TS(SiBr4 + SiH2Cl2 → SiHCl2SiBr3 + HBr, gas-phase silylation), S = 0 pathway by ωB97X-D3(BJ) -> interatomic distance R(H-Br) of the incipient bond 1.82 Å, Mayer bond order between the bond-forming H and Br atoms 0.30
pre-reactive complex for the protonolysis reaction SiBr2(NH2)2 + NH3 → SiBr(NH2)3 + HBr in the gas phase, singlet state by ωB97X-D3(BJ) -> r(H–Br) for the bond made in the reaction 2.58 Å, Mayer bond index of the H-Br bond that the reaction creates 0.04
pre-reactive complex for the protonolysis reaction SiBr(OH)3 + H2O → Si(OH)4 + HBr in the gas phase, singlet state by ωB97X-D3(BJ) -> r(H–Br) for the bond made in the reaction 3.37 Å, Mayer bond index of the H-Br bond that the reaction creates 0.00
gas-phase TS for protolytic formation of Ta(OH)3Br2 from Ta(OH)2Br3 and H2O with release of HBr, S = 0 pathway, step 1 of 2 by ωB97X-D3(BJ) -> r(H–Br) for the bond made in the reaction 2.06 Å, Mayer bond index of the H-Br bond that the reaction creates 0.25